First-principles data

amorphous InGaZnO4 of low density (5.53 g/cm³), 96 O atoms, defect-free, quenched sample 8 | r²SCAN (remark: not checked against measurements; a learned potential made the glass) | initial-state ΔBE(O 1s), avg. of the 8 atoms bonded to 1 In + 2 Ga vs. avg. of all O 0.36 eV | mean initial-state O 1s BE shift from the all-site mean for the 6 sites with 1 In, 2 Ga and 1 Zn nearest neighbours 0.45 eV | mean initial-state O 1s BE shift from the all-site mean for the 11 sites with 1 In, 1 Ga and 1 Zn nearest neighbours -0.16 eV | mean initial-state O 1s BE shift from the all-site mean for the 4 sites with 1 In, 1 Ga and 2 Zn nearest neighbours 0.07 eV | initial-state ΔBE(O 1s), avg. of the 3 atoms bonded to 1 In + 2 Zn vs. avg. of all O -0.63 eV